| compound | space group | functional | arithmetic mean of the Voigt and Reuss shear moduli [GPa] | Hill-averaged Young's modulus [GPa] | Hill-averaged Poisson ratio | longitudinal wave velocity of the polycrystalline aggregate [km s⁻¹] | isotropic aggregate V_S [km s⁻¹] | Debye temperature derived from elastic moduli [K] |
|---|---|---|---|---|---|---|---|---|
| MgY6Ru5 | No. 71 | MACE-MPA-0 (machine-learned potential) | 45.89 | 118.5 | 0.291 | 4.680 | 2.542 | 307.5 |